Computed values

germanium (100)-(2×1) with a single hydrogen on each dimer atom, after 3.1 H per nm² are replaced by bromine, removal of one surface atom as GeBr(g), in-plane supercell area: 1.28 nm2 | rev-vdW-DF2//r2SCAN+rVV10 (remark: not checked against measurements; an upper bound) | minimum removal energy over the sites sampled, any ligands coming from the surface: 4.39 eV